DFT results

HSE06@PBE predicts that the (010) face of ordered Ge$_{0.75}$Si$_{0.25}$ (space group #44) (6.5 Å thick hydrogen-passivated film) has a CBM depth below vacuum of 3.3 eV.
DFT-PBE predicts that neutral H$_{i}$ in CoAl$_{2}$ (space group #164) (supercell of 27 atoms) has a DOS within ~0.4 eV of E$_{F}$ of 0.599 states/eV per atom, a spin polarization near E$_{F}$ of -16.66 %, a net magnetic moment of the simulation cell (spin only) of 4.23 μB and a maximum spin magnetic moment on a single atom of 0.612 μB.
DFT (LDA) gives neutral Va$_{As}$ (next to 2 Ga and 2 In) in In$_{2}$GaAs$_{3}$ (space group #119) (supercell of 30 atoms) a mean outward relaxation of the nearest neighbours around the defect of -0.250 Å and a displacement d$_{max}$ of the most displaced host atom of 0.612 Å.
HSE06@PBE predicts that the (001) face of B1 RbF (8.4 Å thick) has a CBM depth below vacuum of 0.7 eV.